| compound | case | functional | remark | q_stable (EF = E_VBM of bixbyite In₂O₃) [e] | charge state of lowest formation energy with EF at the CBM of In₂O₃ in the bixbyite structure [e] |
|---|---|---|---|---|---|
| an In vacancy with added 2 H near the interface of amorphous Al2O3 on bixbyite In2O3(001) | 3.7 Å into the bixbyite In2O3 from interface 1 | r2SCAN | one site in one model; shallow levels aren't counted | 2 | -1 |